{"formula": "dehydrated a-SiO2 surface carrying free OH groups (1.4 per nm²) alongside strained, exposed Si atoms", "case": "C atom (bonded to 3 H and O; one of 4 alike) of intact adsorbed Hf(OMe)4, surface coverage 0.69 nm⁻²", "xc": "r2SCAN ΔSCF on r2SCAN+rVV10 geometries", "remark": "its lab check passed, but had no case like this; one small patch, and a learned potential made the glass; the surface is metastable, as it has a lower form; at best metastable, as a reacted form is lower", "core-level C 1s binding energy (from the vacuum level of the adsorbate-free surface, calibrated to one measured line) [eV]": 292.78}